Calculated properties

PBEsol gives WTeCr2O12 in P4 a mean density of states in a window of roughly ±0.4 eV centred on EF of 0.136 states/eV per atom. PBEsol gives Hf_Nb (3-fold site) in Nb4AlC3 MAX phase (12.5% Hf) a mean density of states in a window of roughly ±0.4 eV centred on EF of 0.247 states/eV per atom. PBE+D3(BJ) predicts that Ta_Nb in 3R-Nb2CS2 (25% Ta) has a mean density of states in a window of roughly ±0.4 eV centred on EF of 0.283 states/eV per atom. PBEsol predicts that HfTiN2 in P4/mmm, no. 123 has a mean density of states in a window of roughly ±0.4 eV centred on EF of 0.403 states/eV per atom.